InGaZnO₄ in a low-density amorphous state at 5.53 g/cm³, Ga atom (bonded to 4 O at 1.84 to 1.92 Å), defect-free, melt-quenched sample 4 / LAK on r2SCAN geometries (remark: such values missed their lab check; a learned potential made the glass) / quadrupole coupling C_Q of ⁷¹Ga: 13.4 MHz